Simulation summary

Crystal & Symmetry & System & Method & Result \\
\hline
MnNi2Pt & P4/mmm & - & r2SCAN with spin–orbit coupling & magnetic anisotropy constant K -0.32 MJ/m³; E_MCA -0.034 meV per magnetic atom \\
EuSi2/3C-SiC(100) stack & - & - & r2SCAN & areal energy density of the interface 1.40 J m⁻² \\
Zr2MnZn3 & R-3m & - & r2SCAN with spin–orbit coupling & magnetic anisotropy constant K 0.26 MJ/m³; E_MCA 0.16 meV per magnetic atom \\
Co2PdPtGe2 & P4mm & - & r2SCAN & η of the EFG at Pd 0.06 \\
Rh4Pt2In2B & I4/mmm & - & r2SCAN & V_zz at the Pt nucleus -10.8 ×10²¹ V/m²; η of the EFG at Pt 0.00 \\
InGaAlSb3 & Imm2 & missing Al atom & HSE06 & charge-state transition level (+1/−2) referenced to the VBM 0.43 eV; charge-state transition level (+1/−2) under the CBM 0.51 eV; charge-state transition level (−2/−3) referenced to the VBM 0.70 eV; charge-state transition level (−2/−3) under the CBM 0.24 eV \\
LaCeCu2O2S2 & P4mm & - & r2SCAN & magnetic moment at the Ce site 0.91 μ_B \\
Hf5TiFe4 & P4/mmm & - & r2SCAN & atomic volume 16.4 Å³/atom \\